With r²SCAN, we obtain for HfPbSi₂CGe₃ [Cm] a DOS within ~0.2 eV of E_F of 0.115 states/eV per atom.

Calculations on Al₄N₃P [P3m1] (at 12 GPa) with GGA-PBEsol yield a DOS within ~0.2 eV of E_F of 0.117 states/eV per atom.

Calculations on anti-NiAs-type niobium nitride (+1% biaxial strain in the (11-20) plane) with SCAN yield a DOS within ~0.2 eV of E_F of 0.185 states/eV per atom, an average v_F of 4.338 10⁵ m/s, an E_strain of 4.087 meV atom⁻¹ and an average in-plane normal stress (+ tensile, − compressive) of 6.585 GPa.

Calculations on intermetallic IrNiCu₂ [Pmm2] with DFT-LDA yield a DOS within ~0.2 eV of E_F of 1.153 states/eV per atom and an average v_F of 2.500 10⁵ m/s.

With TPSS, we obtain for yttrium disilicide [P6/mmm] (+2.4% shear strain between [0001] and [1-100]) a DOS within ~0.2 eV of E_F of 0.569 states/eV per atom and an average v_F of 7.166 10⁵ m/s.

Calculations on InYO₂ (indium yttrium oxide) [P6₃/mmc] (on the lattice of InBiO2) with SCAN yield a DOS within ~0.2 eV of E_F of 0.184 states/eV per atom.

With optB88-vdW, we obtain for intermetallic AgCu [Pm3̄m] a DOS within ~0.2 eV of E_F of 0.295 states/eV per atom, an average v_F of 12.56 10⁵ m/s, a G_H of 23.05 GPa, an E_Hill of 64.87 GPa, an elastic constant C11 of 118.0 GPa and an elastic constant C12 of 115.7 GPa.

With r2SCAN+rVV10, we obtain for intermetallic ScTiW₄ [F4̄3m] (on the lattice of ScTiFe4) a DOS within ~0.2 eV of E_F of 0.480 states/eV per atom.